Simulation summary

| Formula | Space group | System | Method | Work function [eV] |
|---|---|---|---|---|
| MnPt7Ge2 | I4/mmm | (100) surface, 7.9 Å film | r²SCAN | 5.1 |
| ScMnSi | - | (100) slab, about 8 Å thick (on the ordered crystal's own axes), with Fe for the outermost Mn | rVV10 | 4.0 |
| Hf$_3$S$_4$Te$_2$ | C2/m | two-dimensional (2D) nanosheet, 2 layers | HSE06+D3(BJ) | 5.0 |
| V$_5$Mo$_2$ | - | (100) slab, about 9 Å thick ({332} on the underlying cubic axes), with Cr for the outermost V | HISS | 4.3 |
| RhPt$_5$ | - | (100) slab, about 10 Å thick, with Ir for the outermost Pt | TM | 5.6 |
| ThAsS(100) | P4/nmm | 9.9 Å film | TM | 4.0 |
| TiNbSi4 | C2/m | (001) surface, 14.3 Å film | rVV10 | 4.5 |
| TiCrC(11$\bar{2}$0) | R3m | 7.4 Å film | r²SCAN | 3.3 |
| Sc$_3$Ru$_3$Ge$_2$Si(10$\bar{1}$0) | P$\bar{6}$2m | 12.0 Å film | WC | 3.7 |
| TiNb$_2$Cu(110) | P4mm | 4.6 Å film | r²SCAN+rVV10 | 4.4 |
| CaRuNiSi$_2$(100) | I$\bar{4}$m2 | 7.9 Å film | HSE | 4.1 |
| CoPt$_2$Al$_4$(0001) | R$\bar{3}$m | 6.8 Å film | r²SCAN | 4.5 |
| MgPt3 | Pm-3m | (111) surface, 11.3 Å film | DFT-LDA | 5.2 |
| Sc2N | R-3m | (11-20) surface, 9.6 Å film | SOGGA | 3.1 |
| Ta$_3$Ag$_2$ | - | (110) slab, about 7 Å thick, with Cd for the outermost Ag | HSE | 4.6 |
| Fe$_6$Pt$_5$Ni(001) | Immm | 11.2 Å film | GGA-PBEsol | 5.0 |